Computed values

## galena (lead sulphide) in Fm$\bar{3}$m, point defect $\mathrm{Cu_{i}}$
HSE06 + a hydrogenic model with r2SCAN's band mass results
remark: a lower state may be missing; spin-orbit coupling matters here, and is left out; less sure for a partly filled d or f shell; this method missed its lab check
(1+/0) donor level above the valence band: 0.80 eV
(1+/0) donor level below the conduction band: 0.00 eV
measured: PbS (Fm-3m): defect level below the conduction band 0.02 eV (for Cu, donor, interstitial, Hall effect)

## ferroelectric lithium tantalate, point defect $\mathrm{Nb_{Ta}}$
DFT-HSE06 results
remark: less sure for a partly filled d or f shell; the carriers may be the host's own; a charge may not be stable; the host's gap is unsure
(3+/0) transition level above the valence band: 0.98 eV
(3+/0) transition level below the conduction band: 4.44 eV

## β-Si3N4 in P63/m, Al on Si's site next to interstitial H, net spin 1 μB at charge -1 and 0 μB at charge -2
HISS results
remark: one charge is never the lowest (negative U); it has rearranged away from the named sites; the pair isn't bound at some charges; this method missed its lab check
(1-/2-) double acceptor level above the valence band: 3.78 eV
(1-/2-) double acceptor level below the conduction band: 2.84 eV

## HfZrO4 in P-1, Rh on Hf's site, an ordered alloy
r2SCAN with HSE06 band edges results
remark: less sure for a partly filled d or f shell; the host's gap may be too narrow
(2+/1+) double donor level above the valence band: 0.62 eV
(2+/1+) double donor level below the conduction band: 4.76 eV
(1+/0) donor level above the valence band: 1.23 eV
(1+/0) donor level below the conduction band: 4.15 eV
(0/1-) acceptor level above the valence band: 1.97 eV
(0/1-) acceptor level below the conduction band: 3.41 eV

## wurtzite beryllia in P6$_{3}$mc, ($\mathrm{B_{Be}}$–$\mathrm{Li_{Be}}$) defect complex, in its lowest form at each charge
HSEsol results
remark: the pair may not be bound; its two charges lie on unlike sites or axes; not checked against measurements
(0/2-) transition level above the valence band: 8.08 eV
linear pressure coefficient of ε(0/-2) − E$_{VBM}$: 28 meV/GPa
∂(E$_{CBM}$ − ε(0/-2))/∂P: 21 meV/GPa

## monoclinic HfO2 in P21/c, Ba on Hf's site next to W on Hf's site, in its lowest form at each charge
DD-r2SCAN results
remark: its two charges lie on unlike sites or axes; not checked against measurements
(1-/2-) double acceptor level above the valence band: 4.39 eV
linear pressure coefficient of ε(-1/-2) − E$_{VBM}$: 1 meV/GPa
∂(E$_{CBM}$ − ε(-1/-2))/∂P: 7 meV/GPa

## ceria (CeO2) in Fm-3m, Cd on Ce's site
r2SCAN with HSE06 band edges results
remark: r2SCAN misplaces the host's 4f levels; the host's gap may be too narrow; the carriers probably lie mostly on the host's atoms
(1+/0) donor level above the valence band: 1.12 eV
(1+/0) donor level below the conduction band: 2.51 eV
(0/2-) transition level above the valence band: 1.12 eV
(0/2-) transition level below the conduction band: 2.51 eV

## alpha-quartz silicon dioxide in P3$_{2}$21, ($\mathrm{Ge_{Si}}$–$\mathrm{v_{Si}}$) defect complex, in its lowest form at each charge
DFT-HSE06 results
remark: depends on the cell's size; not checked against measurements
(0/1-) acceptor level above the valence band: 3.85 eV
linear pressure coefficient of ε(0/-1) − E$_{VBM}$: -322 meV/GPa
∂(E$_{CBM}$ − ε(0/-1))/∂P: 427 meV/GPa

## alpha-aluminium oxide, ($\mathrm{C_{Al}}$–$\mathrm{v_{O}}$) defect complex, net spin 1 μB at charge +2 and 0 μB at charge +1
DFT-r2SCAN results
remark: one charge is never the lowest (negative U); this method missed its lab check
(2+/1+) double donor level above the valence band: 1.79 eV
(2+/1+) double donor level below the conduction band: 5.36 eV

## zinc blende gallium(III) phosphide in F$\bar{4}$3m, ($\mathrm{Mg_{Ga}}$–$\mathrm{v_{Ga}}$) defect complex, in its lowest form at each charge
DFT-r2SCAN results
remark: the pair may not be bound; not checked against measurements
(3-/4-) transition level above the valence band: 1.47 eV
linear pressure coefficient of ε(-3/-4) − E$_{VBM}$: 17 meV/GPa
∂(E$_{CBM}$ − ε(-3/-4))/∂P: -36 meV/GPa

## magnesium zinc selenide MgZn$_{3}$Se$_{4}$ in P$\bar{4}$3m, point defect $\mathrm{Gd_{Mg}}$, an ordered alloy
r2SCAN with HSE06 band edges + a hydrogenic model with r2SCAN's band mass results
remark: the host's gap may be too narrow; this method missed its lab check; 4f levels left out
(1+/0) donor level above the valence band: 2.61 eV
(1+/0) donor level below the conduction band: 0.03 eV

## monoclinic zirconium oxide in P2$_{1}$/c, ($\mathrm{Ga_{Zr}}$–$\mathrm{N_{O}}$) defect complex, in its lowest form at each charge
DFT-HSE06 results
remark: not checked against measurements
(3+/2+) triple donor level above the valence band: 1.50 eV
linear pressure coefficient of ε(+3/+2) − E$_{VBM}$: -23 meV/GPa
∂(E$_{CBM}$ − ε(+3/+2))/∂P: 19 meV/GPa

## cubic diamond (carbon), point defect $\mathrm{Nb_{C}}$, net spin 0 μB at charge +1 and 1 μB at charge 0
DFT-r2SCAN results
remark: this method missed its lab check
(1+/0) donor level above the valence band: 1.96 eV
(1+/0) donor level below the conduction band: 2.40 eV

## 4H-silicon carbide, ($\mathrm{N_{C}}$–$\mathrm{N_{i}}$) defect complex, on the hexagonal site of C, net spin 1 μB at charge +1 and 0 μB at charge 0, in a metastable form at charge +1
DD-r2SCAN results
(1+/0) donor level above the valence band: 0.41 eV
(1+/0) donor level below the conduction band: 3.10 eV

## Al$_{7}$BN$_{8}$ in Cm, point defect $\mathrm{C_{B}}$, an ordered alloy
r2SCAN with HSE06 band edges results
remark: the host's gap may be too narrow; this method missed its lab check
(0/2-) transition level above the valence band: 3.93 eV
(0/2-) transition level below the conduction band: 1.16 eV

## cubic yttrium(III) oxide, point defect $\mathrm{O_{i}}$, net spin 1 μB at charge -1 and 0 μB at charge -2
HISS results
remark: one charge is never the lowest (negative U); this method missed its lab check
(1-/2-) double acceptor level above the valence band: 2.21 eV
(1-/2-) double acceptor level below the conduction band: 4.21 eV